Within r²SCAN, Cl at a vacancy trap on the O sublattice of RuO2 (No. 136) (3 Ru and 5 O around the chlorine atom) (remark: run without spin, though r2SCAN would give the crystal moments) is found to have a Cl LVM energy (lowest of 3 modes, fixed host) of 19 meV, an intermediate ħω of the three localized Cl modes in a rigid host lattice of 54 meV and a vibrational quantum hν of Cl in a rigid host (stiffest of three modes) of 65 meV.